Calculated properties

Calculations on TaRu5Si4 in #123 with PBEsol yield an arithmetic mean of the Voigt and Reuss shear moduli of 95.63 GPa, a Hill Young's modulus EH of 257.3 GPa, an elastic tensor component C11 of 496.4 GPa, an elastic tensor component C12 of 154.0 GPa, an elastic tensor component C13 of 190.3 GPa and an elastic tensor component C33 of 430.4 GPa.